Calculated properties

Cs3NbO8 (I-42m) (same cell size and shape as Rb3NbO8) was studied in PBE, where its computed lowest direct band-gap energy E_dir equals 3.152 eV.
InGaSeTe (R3m) was studied in r2SCAN+D3(BJ), where its computed lowest direct band-gap energy E_dir equals 0.425 eV.